Compound & Method & Remark & Result \\
\hline
surface reaction TiCpCl3(ads) + AlH3(ads) → TiCpCl2(ads) + AlH3Cl(ads) on Al-terminated γ-TiAl(110) & harmonic transition-state theory on r2SCAN+rVV10//rev-vdW-DF2 & the same calculation in rev-vdW-DF2 missed its lab check on barriers; the energy of spin polarization is rev-vdW-DF2's; the path may rise further; only an estimate, as no saddle converged; the slab's lower magnetic state isn't used; further bonds break past the saddle & log10 of the site-normalized forward rate constant in s⁻¹ at unit coverages, 200 °C 8.5; log10 of the site-normalized forward rate constant in s⁻¹ at unit coverages, 300 °C 9.2; log10 of the site-normalized forward rate constant in s⁻¹ at unit coverages, 400 °C 9.6 \\
the reaction SiH4* + Cl* → SiH3* + HCl* on Si-terminated C49-TiSi2(021) (axes a < c < b) & harmonic transition-state theory on RPBE//rev-vdW-DF2 & DFT didn't follow the whole path & log10 of the site-normalized forward rate constant in s⁻¹ at unit coverages, 200 °C 4.0; log10 of the site-normalized forward rate constant in s⁻¹ at unit coverages, 300 °C 5.5; log10 of the site-normalized forward rate constant in s⁻¹ at unit coverages, 400 °C 6.5; log10 of the reverse rate constant in s⁻¹ at 300 °C, per site at unit coverages 7.1 \\
breakdown of Ru(CO)3 already adsorbed on ruthenium (10-15) into Ru(CO)2* and CO* & harmonic transition-state theory on rev-vdW-DF2 & this method missed its lab check on barriers & log10(k_1/s⁻¹), forward step, T = 200 °C 12.9; log10(k_1/s⁻¹), forward step, T = 300 °C 13.0; log10(k_1/s⁻¹), forward step, T = 400 °C 13.0; log10 of the reverse rate constant in s⁻¹ at 300 °C, per site at unit coverages 10.3 \\
Pt(PF3)3* → Pt(PF3)2* + PF3* on Si-terminated PtSi(011) (lattice parameters b < a < c) & harmonic transition-state theory on r2SCAN+rVV10//rev-vdW-DF2 & the same calculation in rev-vdW-DF2 missed its lab check on barriers & log10(k_1/s⁻¹), forward step, T = 200 °C 8.4; log10(k_1/s⁻¹), forward step, T = 300 °C 9.3; log10(k_1/s⁻¹), forward step, T = 400 °C 9.9; log10 of the reverse rate constant in s⁻¹ at 300 °C, per site at unit coverages 5.3 \\
reaction CH3C(CH2)(CH3)NH2* + O* → CH3C(CH)(CH3)NH2* + OH* on the Mo(110) surface & harmonic transition-state theory on RPBE//rev-vdW-DF2 & - & log10 of the site-normalized forward rate constant in s⁻¹ at unit coverages, 200 °C -1.5; log10 of the site-normalized forward rate constant in s⁻¹ at unit coverages, 300 °C 1.1; log10 of the site-normalized forward rate constant in s⁻¹ at unit coverages, 400 °C 2.9; log10 of the reverse rate constant in s⁻¹ at 300 °C, per site at unit coverages 6.2 \\
reaction between surface-bound ZnF and H that leaves Zn and HF adsorbed on the (110) plane of tungsten & harmonic transition-state theory on rev-vdW-DF2 & this method missed its lab check on barriers; the saddle is only one stage's, and another may be higher; DFT didn't follow the whole path & log10 of the site-normalized forward rate constant in s⁻¹ at unit coverages, 200 °C -1.5; log10 of the site-normalized forward rate constant in s⁻¹ at unit coverages, 300 °C 1.2; log10 of the site-normalized forward rate constant in s⁻¹ at unit coverages, 400 °C 3.0; log10 of the reverse rate constant in s⁻¹ at 300 °C, per site at unit coverages 12.2 \\
surface dissociation step CH3CN* + * → CH2CN* + H* on Al/Co-terminated CoAl(110) & harmonic transition-state theory on rev-vdW-DF2 & this method missed its lab check on barriers & log10(k_1/s⁻¹), forward step, T = 200 °C -0.7; log10(k_1/s⁻¹), forward step, T = 300 °C 1.7; log10(k_1/s⁻¹), forward step, T = 400 °C 3.4; log10 of the reverse rate constant in s⁻¹ at 300 °C, per site at unit coverages 3.8; log10 of the reaction probability per incident gas molecule at 300 °C 0.0 \\
surface dissociation step SiHI* + * → SiI* + H* on Co/Si-terminated CoSi(100) & harmonic transition-state theory on r2SCAN+rVV10//rev-vdW-DF2 & the same calculation in rev-vdW-DF2 missed its lab check on barriers; a bond is so stretched that an adsorbate may be little more than its pieces; the slab's lower magnetic state isn't used & log10(k_1/s⁻¹), forward step, T = 200 °C 11.4; log10(k_1/s⁻¹), forward step, T = 300 °C 11.7; log10(k_1/s⁻¹), forward step, T = 400 °C 11.9 \\